According to r2SCAN+rVV10, BiPbSr₂P in P2₁/m has a hull distance of 42 meV per atom, a cohesive energy of 3.49 eV per atom, a density of 5.85 g/cm^3 and an energy of formation including the spin-orbit interaction of -0.859 eV per atom.
According to r2SCAN, AlZnAg₂ in P4/mmm has an occupation n_4d per Ag atom of 9.8, an occupied Ag 4d band center relative to the Fermi level of -6.00 eV, an occupation n_3d per Zn atom of 10, an occupied Zn 3d band center relative to the Fermi level of -8.16 eV, an occupation n_3p per Al atom of 2.9 and an occupied Al 3p band center relative to the Fermi level of -4.04 eV.
At the r2SCAN+rVV10 level, GaPH₄Cl₄ in I4₁/a shows a splitting of the top two valence bands of 0.00 eV.
According to r2SCAN+rVV10, In₂MnCuSe₄ in I-42m has an occupation n_3d per Cu atom of 9.8, an occupied Cu 3d band center relative to the Fermi level of -2.89 eV, an occupation n_3d per Mn atom of 5.4, an occupied Mn 3d band center relative to the Fermi level of -4.19 eV, an occupation n_5s per In atom of 1.2 and an occupied In 5s band center relative to the Fermi level of -6.48 eV.
According to r2SCAN, In₈CoLi₂ in P4/mmm has a Vzz at the Li nucleus of 0.01 ×10²¹ V/m².
At the r2SCAN level, Cu₂La₂CaO₆ in I4/mmm shows a hull distance of 9 meV per atom, a cohesive energy of 5.71 eV per atom and a density of 6.40 g/cm^3.
According to r2SCAN, Ir₂BaGeB in I4mm has an ε2^inter(3 eV) of 9.2 and an ε2^inter(5 eV) of 6.3.
At the r2SCAN level, Pt₄PdCa₂Sb₃ in P-4m2 shows a minimum platinum–antimony bond distance d_min of 2.52 Å, a minimum palladium–platinum bond distance d_min of 2.68 Å and a minimum calcium–platinum bond distance d_min of 3.31 Å.
According to HSE06, SrCaCu2P2 in P-3m1 has a calculated energy gap of 0.39 eV.
At the r2SCAN level, Y3S2 in R-3m shows a mean atomic volume of 24.1 Å³ per atom.
According to r2SCAN, CaYIrGe2 in C2/m has a mean Ca Bader volume of 14.2 Å³, a mean Y Bader volume of 15.8 Å³, a mean Ir Bader volume of 26.4 Å³ and a mean Ge Bader volume of 24.7 Å³.
According to r2SCAN, V2IrGe in P21/m has a mean atomic volume of 13.8 Å³ per atom.
According to r2SCAN+rVV10, ordered Sr₀.₂₅Ca₀.₇₅Cu in P3m1 has a dNN(Cu–Cu) of 2.41 Å, a minimum calcium–copper bond distance d_min of 3.01 Å and a minimum strontium–copper bond distance d_min of 3.17 Å.
At the r2SCAN+rVV10 level, C6H4Br2ClN in P21/c shows an effective mass of electrons of 3.00 m_e.
According to r2SCAN, Co₂ErSi₂ in I4/mmm has a Re εr at 633 nm wavelength of -3.2 and a dielectric loss factor ε″ at 633 nm wavelength of 15.
At the HSE06 level, RhNa₂TeO₆ in R3 shows a calculated energy gap of 2.07 eV.